Calculated properties

[ωB97M-V/SMD//B3LYP-D4] reaction in water in which HF, acting with HCl, cleaves the Si–O bond of a SiF3-OSi(OH)3 cluster used to model SiO2, 3 additional explicit water molecules, 1 M preassociated etchant, associative pathway (remark: this method missed its lab check): electronic energy of the third intermediate relative to the separated reactants (adduct) = -76.9 kJ/mol, electronic energy of the fourth transition state relative to the separated reactants (Si-O breaks) = -61.3 kJ/mol, electronic energy of the product complex relative to the separated reactants = -62.6 kJ/mol
[r2SCAN+rVV10] Pca2₁ HfO2 with 3.12% Ca on cation sites, compensated by vacancies on 1.56% of O sites, (001) film, εxx = εyy = -1%, single SQS cell (Hf31CaO63): volume per cation site = 32.83 Å³, mean polar displacement of the anions from their fluorite sites = 0.283 Å, mean in-plane stress (positive if tensile) = -4.9 GPa
[ωB97M-V//ωB97X-D3(BJ)] gaseous NiF3, name: nickel trifluoride: electronic energy of the doublet relative to the quartet = 0.45 eV
[PBEsol on HSE06 geometries] monoclinic HfO2 [P21/c], N on O's site next to N on O's site, charge -1, spin 1/2, on the O site with 4 Hf at a mean 2.20 Å and the O site with 4 Hf at a mean 2.20 Å, about Ci symmetry, nucleus: Hf with 6 O at 2.06 to 2.27 Å and 1 N at 2.23 Å, 2.23 Å from the atom with the most spin, mean of 2 alike (remark: this charge is never the stable one; the isotropic part lacks core polarization): isotropic ¹⁷⁷Hf hyperfine coupling a = 16.8 MHz, axial ¹⁷⁷Hf hyperfine coupling b (A∥ = a + 2b) = 3.30 MHz
[rev-vdW-DF2//r2SCAN+rVV10] atomic O adsorbed on bare amorphous Al2O3, coverage 0.90 per nm² (remark: not checked against measurements; one small patch, and a learned potential made the glass): adsorption energy (negative if bound) = -2.59 eV, adsorption energy (against half a free O2 molecule) = 0.49 eV
[rev-vdW-DF2] Al(CH3)2* + MoOCl4* → Al(CH3)2Cl* + MoOCl3* on Mo(111) (remark: a reactant or product has no intact minimum): Mo-Cl distance in the transition state (breaking bond) = 2.75 Å, Al-Cl distance in the transition state (forming bond) = 2.62 Å, magnitude of the transition state's imaginary frequency (rigid slab) = 119 cm-1, net Bader charge on the adsorbate in the transition state = -1.94 e
[harmonic transition-state theory on optB88-vdW//rev-vdW-DF2] the reaction CCCCC* → CCC* + C2* on Si-terminated TaSi2(10-12) (remark: the same calculation in rev-vdW-DF2 missed its lab check on barriers; the surface itself rearranges): log10 of the forward rate constant in s⁻¹ (200 °C) = 6.5, log10 of the forward rate constant in s⁻¹ (300 °C) = 7.8, log10 of the forward rate constant in s⁻¹ (400 °C) = 8.7, log10 of the backward rate constant in s⁻¹ (300 °C, per site at unit coverages) = 3.6
[HSE] Ti on Pt's site in free-standing monolayer 1T-PtSe2 (remark: a hybrid suits the metal reservoir poorly; a lower bound, as the guest's own compounds aren't counted; not checked against measurements): formation energy when neutral (Pt-rich, with Ti from hcp Ti) = -1.84 eV, formation energy when neutral (Se-rich, with Ti from hcp Ti) = -3.39 eV